Task: estimate the PBEsol+DMFT result for Ni₄FeV (Cmmm).
Answer: maximum long-time d-shell magnetic moment in the paramagnetic phase 0.939 μB, highest instantaneous on-site magnetic moment of the d electrons 1.979 μB and quasiparticle mass enhancement factor m*/mb 1.877

Q: What does PBEsol+DMFT give for OsMnBaO₆ (P312)?
A: The maximum long-time d-shell magnetic moment in the paramagnetic phase is 2.846 μB and the highest instantaneous on-site magnetic moment of the d electrons is 3.081 μB.

Q: What does PBEsol+DMFT give for Zn₈NbMn₃ (P3m1) (constrained to the Ti₃NbZn₈ lattice)?
A: The maximum long-time d-shell magnetic moment in the paramagnetic phase is 3.618 μB and the highest instantaneous on-site magnetic moment of the d electrons is 3.716 μB.

Task: estimate the PBEsol+DMFT result for Lu3FeO6 (Cmc21).
Answer: maximum long-time d-shell magnetic moment in the paramagnetic phase 4.638 μB and highest instantaneous on-site magnetic moment of the d electrons 4.673 μB

Task: estimate the PBEsol+DMFT result for CsCl-type RuTi.
Answer: maximum long-time d-shell magnetic moment in the paramagnetic phase 0.074 μB, highest instantaneous on-site magnetic moment of the d electrons 1.555 μB and quasiparticle mass enhancement factor m*/mb 1.115

Task: estimate the PBEsol+DMFT result for BaFeSO6 (P312).
Answer: maximum long-time d-shell magnetic moment in the paramagnetic phase 2.052 μB and highest instantaneous on-site magnetic moment of the d electrons 2.350 μB

Task: estimate the PBEsol+DMFT result for ordered HfIrCoIn₀.₅Ga₀.₅ (P-4m2) (P-4m2 chemical order, 33% hetero-pairs).
Answer: maximum long-time d-shell magnetic moment in the paramagnetic phase 0.545 μB, highest instantaneous on-site magnetic moment of the d electrons 1.474 μB and quasiparticle mass enhancement factor m*/mb 1.740

Q: What does PBEsol+DMFT give for ordered Zr₂.₅Ti₁.₅CoAg₃ (I4mm)?
A: The maximum long-time d-shell magnetic moment in the paramagnetic phase is 0.480 μB, the highest instantaneous on-site magnetic moment of the d electrons is 1.730 μB and the quasiparticle mass enhancement factor m*/mb is 1.301.

Task: estimate the PBEsol+DMFT result for PdFe₄Sc₅ (P4/mmm).
Answer: maximum long-time d-shell magnetic moment in the paramagnetic phase 1.327 μB, highest instantaneous on-site magnetic moment of the d electrons 2.096 μB and quasiparticle mass enhancement factor m*/mb 2.452

Task: estimate the PBEsol+DMFT result for GaRu₃ (Fm-3m).
Answer: maximum long-time d-shell magnetic moment in the paramagnetic phase 0.864 μB, highest instantaneous on-site magnetic moment of the d electrons 1.766 μB and quasiparticle mass enhancement factor m*/mb 1.922

Task: estimate the PBEsol+DMFT result for MoSnSe₄ (Cm) (pressure: 8 GPa).
Answer: maximum long-time d-shell magnetic moment in the paramagnetic phase 0.125 μB, highest instantaneous on-site magnetic moment of the d electrons 1.774 μB and quasiparticle mass enhancement factor m*/mb 1.064

Task: estimate the PBEsol+DMFT result for Mn₂La₂O₅ (Pbam) (applied [001]–[010] shear of +1.5%).
Answer: maximum long-time d-shell magnetic moment in the paramagnetic phase 4.611 μB and highest instantaneous on-site magnetic moment of the d electrons 4.655 μB

Q: What does PBEsol+DMFT give for CuBaTeO₆ (P312)?
A: The maximum long-time d-shell magnetic moment in the paramagnetic phase is 0.244 μB, the highest instantaneous on-site magnetic moment of the d electrons is 0.976 μB and the quasiparticle mass enhancement factor m*/mb is 1.256.

Task: estimate the PBEsol+DMFT result for MgMn3SeSTe2 (Cm).
Answer: maximum long-time d-shell magnetic moment in the paramagnetic phase 4.823 μB and highest instantaneous on-site magnetic moment of the d electrons 4.841 μB

Task: estimate the PBEsol+DMFT result for W₄Ti (I4/m).
Answer: maximum long-time d-shell magnetic moment in the paramagnetic phase 0.059 μB, highest instantaneous on-site magnetic moment of the d electrons 1.589 μB and quasiparticle mass enhancement factor m*/mb 1.039

Task: estimate the PBEsol+DMFT result for HfNi2Al5 (I4/mmm) (-4.5% biaxial strain in the (001) plane).
Answer: maximum long-time d-shell magnetic moment in the paramagnetic phase 0.038 μB, highest instantaneous on-site magnetic moment of the d electrons 0.918 μB and quasiparticle mass enhancement factor m*/mb 1.072

Task: estimate the PBEsol+DMFT result for Co₃NiB₂ (Fmm2).
Answer: maximum long-time d-shell magnetic moment in the paramagnetic phase 0.465 μB, highest instantaneous on-site magnetic moment of the d electrons 1.491 μB and quasiparticle mass enhancement factor m*/mb 1.735

Task: estimate the PBEsol+DMFT result for In₃Fe₂ (P-3m1).
Answer: maximum long-time d-shell magnetic moment in the paramagnetic phase 1.748 μB, highest instantaneous on-site magnetic moment of the d electrons 2.267 μB and quasiparticle mass enhancement factor m*/mb 4.492

Task: estimate the PBEsol+DMFT result for Al₃PtRu₂ (P4/mmm).
Answer: maximum long-time d-shell magnetic moment in the paramagnetic phase 0.034 μB, highest instantaneous on-site magnetic moment of the d electrons 1.357 μB and quasiparticle mass enhancement factor m*/mb 1.097

Q: What does PBEsol+DMFT give for VLaGeN (P4/nmm)?
A: The maximum long-time d-shell magnetic moment in the paramagnetic phase is 0.328 μB, the highest instantaneous on-site magnetic moment of the d electrons is 1.942 μB and the quasiparticle mass enhancement factor m*/mb is 1.267.

Q: What does PBEsol+DMFT give for V₅Se₄ (I4/m)?
A: The maximum long-time d-shell magnetic moment in the paramagnetic phase is 0.383 μB, the highest instantaneous on-site magnetic moment of the d electrons is 1.942 μB and the quasiparticle mass enhancement factor m*/mb is 1.420.

Q: What does PBEsol+DMFT give for Ga₅Fe₁₀Si (Immm)?
A: The maximum long-time d-shell magnetic moment in the paramagnetic phase is 2.331 μB and the highest instantaneous on-site magnetic moment of the d electrons is 2.614 μB.

Q: What does PBEsol+DMFT give for Sc6Ru4FeCo (P4/mmm) (+3% uniaxial strain along [100])?
A: The maximum long-time d-shell magnetic moment in the paramagnetic phase is 1.363 μB, the highest instantaneous on-site magnetic moment of the d electrons is 2.057 μB and the quasiparticle mass enhancement factor m*/mb is 1.854.

Task: estimate the PBEsol+DMFT result for RhSr₂CdO₅ (Immm) (-2.25% isotropic strain within the (001) plane).
Answer: maximum long-time d-shell magnetic moment in the paramagnetic phase 0.225 μB, highest instantaneous on-site magnetic moment of the d electrons 1.343 μB and quasiparticle mass enhancement factor m*/mb 1.268

Q: What does PBEsol+DMFT give for Ag₃Ni₄ (I4/mmm)?
A: The maximum long-time d-shell magnetic moment in the paramagnetic phase is 0.367 μB, the highest instantaneous on-site magnetic moment of the d electrons is 1.019 μB and the quasiparticle mass enhancement factor m*/mb is 2.545.

Task: estimate the PBEsol+DMFT result for AgMnTiS4 (Imma) (-1.5% biaxial strain in the (001) plane).
Answer: maximum long-time d-shell magnetic moment in the paramagnetic phase 3.839 μB and highest instantaneous on-site magnetic moment of the d electrons 3.966 μB

Q: What does PBEsol+DMFT give for Ni₄Au (Immm)?
A: The maximum long-time d-shell magnetic moment in the paramagnetic phase is 0.376 μB, the highest instantaneous on-site magnetic moment of the d electrons is 1.039 μB and the quasiparticle mass enhancement factor m*/mb is 2.556.

Task: estimate the PBEsol+DMFT result for Ir₃Fe (Pm-3m) (ε = +2.25% along [110], all other strain components zero).
Answer: maximum long-time d-shell magnetic moment in the paramagnetic phase 1.023 μB, highest instantaneous on-site magnetic moment of the d electrons 2.122 μB and quasiparticle mass enhancement factor m*/mb 1.528

Task: estimate the PBEsol+DMFT result for orthorhombic CuSrO₂.
Answer: maximum long-time d-shell magnetic moment in the paramagnetic phase 0.797 μB and highest instantaneous on-site magnetic moment of the d electrons 0.923 μB

Q: What does PBEsol+DMFT give for TaMnNi5Rh (Pmmm) (+1.6% uniaxial strain along [010], other dimensions held)?
A: The maximum long-time d-shell magnetic moment in the paramagnetic phase is 3.697 μB and the highest instantaneous on-site magnetic moment of the d electrons is 3.829 μB.

Q: What does PBEsol+DMFT give for Pd₄MgO₈ (R-3m) (applied [11-20]–[1-100] shear of +2.4%)?
A: The maximum long-time d-shell magnetic moment in the paramagnetic phase is 1.635 μB and the highest instantaneous on-site magnetic moment of the d electrons is 1.737 μB.

Task: estimate the PBEsol+DMFT result for TaCo2B4 (Immm).
Answer: maximum long-time d-shell magnetic moment in the paramagnetic phase 0.083 μB, highest instantaneous on-site magnetic moment of the d electrons 1.416 μB and quasiparticle mass enhancement factor m*/mb 1.229